DFT results

Q: What does HSE06 on r2SCAN geometries give for an In atom (bonded to 5 O; to 6 O without the defect; 2.52 Å from the defect) at an O vacancy (charge +2; the missing O was bonded to 2 In, 1 Ga and 1 Zn; nearest metals Zn at 2.2 Å, In at 2.5 Å, In at 2.6 Å, Ga at 3.0 Å and Ga at 3.3 Å) in low-density amorphous InGaZnO4 (5.53 g/cm³) (remark: such values missed their lab check, which had only other elements; a learned potential made the glass; includes a lasting rearrangement of the glass)?
A: The ¹¹⁵In C_Q is 197 MHz.